crystal; case; functional; remark; energy barrier to polarisation reversal, ΔEb [meV per formula unit]; reaction energy of polarization switching, E_final − E_initial, without dopant rearrangement [meV per formula unit]; Psp (half the switching charge along c) [μC/cm²]
Y,Gd-codoped polar orthorhombic (Pca2_1) HfO2 with Y on 6.25% and Gd on 6.25% of the cation sites and compensating vacancies on 3.12% of the O sites; stress-free, one quasi-random Hf28Y2Gd2O62 cell, uniform polarization reversal with oxygen crossing the cation planes, through Pbcm; GGA-PBEsol; not checked against measurements; 176.8; 21.4; 69.5